Calculated properties

sodium beryllium hydride (Na4BeH6) (space group Cc) / DFT (r2SCAN) / mean net atomic charge of Na from Bader analysis 0.84 e / mean net atomic charge of Be from Bader analysis 1.61 e / mean net atomic charge of H from Bader analysis -0.83 e